DFT results

An N atom (in C6H18N3Ti; bonded to 2 C and Ti, and to Ti of the surface; one of 2 alike) of reacted TiCp(NMe2)3 (split into C6H18N3Ti (on Si and Ti) and C5H5 (on Ti)) on clean C54-TiSi2(001) (adsorbed at a surface density of 0.64 × 10¹⁴ per cm²) was studied in r²SCAN+rVV10 (remark: the thin slab distorts; the surface is metastable, as it has a lower form; other products may be lower), where its distance from N to its nearest bonded C neighbour equals 1.47 angstrom, its longest N-C bond distance equals 1.48 angstrom, its nitrogen–titanium bond length equals 2.19 angstrom, its nitrogen–titanium bond distance to the surface equals 2.19 angstrom and its height z (z = 0 at the top heavy atom of the adsorbate-free surface) equals 2.3 angstrom.

Within RPBE//rev-vdW-DF2, the reaction Mo((CH3)3CN)2(N(CH3)2)2(g) + 2 SiH4(g) → MoSi2(s) + 2 CH3C(CH2)CH3(g) + 4 HCN(g) + 9 H2(g) (remark: this method missed its lab check, putting depositions too far uphill) is found to have a reaction energy without zero-point or thermal corrections of 5.77 eV, a free energy of reaction, ΔGr, at 200 °C and a partial pressure of 1 bar for each gas of -3.54 eV, a free energy of reaction, ΔGr, at 300 °C and a partial pressure of 1 bar for each gas of -5.15 eV and a free energy of reaction, ΔGr, at 400 °C and a partial pressure of 1 bar for each gas of -6.78 eV.

Within r²SCAN, vacancy-assisted Ir migration in hafnium diboride (HfB2) [P6/mmm, no. 191] (occupying the Hf lattice site, associated with a missing Hf atom) is found to have a Bader charge on Ir at the saddle point of -0.63 e, a m_Ir at the TS of 0 μ_B, a relaxation volume ΔV_rel at the transition state of 3.7 Å3, a minimum Ir-B distance at the transition state of 2.21 angstrom and a minimum Ir-Hf distance at the transition state of 2.65 angstrom.

The removal of one surface atom as IrO3(g) on bare Ir(111) following oxygen adsorption, 15.7 × 10¹⁴ cm⁻² O added (in-plane supercell area: 0.76 nm2) was studied in RPBE//r²SCAN+rVV10 (remark: not checked against measurements; a rebuilt layer, which a real surface needn't reach; an upper bound), where its energy of removal at the most favourable site found, using surface ligands where any are needed equals 0.62 eV.

Zn(C2H5)2(ads) → Zn(C2H5)(ads) + C2H5(ads) on Cl-covered Ru(0001), initial Cl coverage 5.9 atoms nm⁻² (periodic surface cell of 1.02 square nanometres) was studied in RPBE//rev-vdW-DF2 (remark: no saddle was found on the path), where its energy of the highest point on the proposed path relative to the gas-phase reactant equals 0.66 eV.

Within HISS, a vacant Ge site near the boundary between GeO2 and a Ge(001) substrate (7.9 Å into Ge from interface 1, 4-fold Ge-coordinated site) (remark: one site in one model; shallow levels aren't counted) is found to have a q(EF = E_VBM), Ge of 0.00 e and a defect charge state with the Fermi level at the Ge conduction band edge of -3 e.

Within ωB97M-V/SMD//B3LYP-D4, hydrolytic cleavage of the silicon–oxygen bond of the SiO2 model compound Si(OH)2F-OSi(OH)3 by H3O⁺ in aqueous acid (associative attack at 1 molar etchant, with 6 more water molecules included explicitly) (remark: this method missed its lab check; probably too high, as the hydronium must stay beside the bond) is found to have an electronic energy of the exit-channel complex relative to the separated-reactant asymptote of -56.8 kJ mol⁻¹.

A Si atom (in C6H18BiClSbSi2; bonded to 3 C and Sb; one of 2 alike) of the adsorbed product of the step O-BiCl2* + Sb(SiMe3)3 → O-BiCl(Sb(SiMe3)2)* + SiMe3Cl (earlier: BiCl3 binds at O-H and loses Cl as HCl) on (101) surface of α-cristobalite SiO2 with a single-silanol density of 4.9 nm⁻² (adsorbed at a surface density of 0.61 × 10¹⁴ per cm²) was studied in HSE06 ΔSCF on r²SCAN+rVV10 geometries (remark: not checked against measurements; the product may have lower forms; less sure, as electrons probably drifted into a level that the hole pulls down), where its core-level Si 2p3/2 binding-energy shift (relative to Si bonded to 3 C and Sb in gaseous Sb(SiMe3)3) equals 0.04 eV.

Within LAK on r²SCAN geometries, an O atom (bonded to 2 In and 2 Zn; 3.87 Å from the defect) at interstitial H (charge -1; as a hydroxyl; nearest metals Zn at 2.5 Å, Zn at 2.6 Å, Ga at 2.6 Å, Zn at 2.7 Å and Zn at 3.0 Å) in amorphous multicomponent oxide with In, Ga and Zn cations in a mole ratio of 5:1:6 (remark: such values missed their lab check; a learned potential made the glass; it may ionize in a larger cell; metals trap two of the electrons, and in HSE06 such forms are almost never as stable as charge +1; includes a lasting rearrangement of the glass; the sign means little, as η is near 1) is found to have a NQCC C_Q for ¹⁷O of -2.69 MHz.

GaN(10-10) with one OH on each top Ga and one H on each top N, after 4.1 OH per nm² are replaced by F (in-plane supercell area: 0.99 nm2) was studied in RPBE//r²SCAN+rVV10, where its shift of the vacuum level from the unmodified surface, relative to the potential deep in the slab equals 0.98 eV.

Within ωB97M-V//r²SCAN+rVV10, the reaction Hf(Me2amd)3* + F* → Hf vacancy + HfF(Me2amd)3(g) (Me2amd = N,N'-dimethylacetamidinate) at a top Hf atom (originally bonded to 6 F) on (-111) HfF4 surface (in-plane supercell area: 1.78 nm2) (remark: not checked against measurements; a state may be metastable) is found to have a ΔE_des of the etch product of 3.55 eV.

interstitial In near the interface of amorphous Al2O3 on amorphous InGaZn4O7 (4.6 Å into the amorphous Al2O3 from interface 1, bonded to 5 O at charge +3, bonded to 1 Al + 3 O at charge +1) was studied in r²SCAN (remark: one site in one model; one charge is only metastable; includes a wider rearrangement of the stack; not converged with the cell's size; the same calculation in HSE06 missed its lab check), where its ε(+3/+2) − E_VBM, a-InGaZn4O7 equals 2.54 eV and its ε(+3/+1) − E_VBM, a-InGaZn4O7 equals 1.93 eV.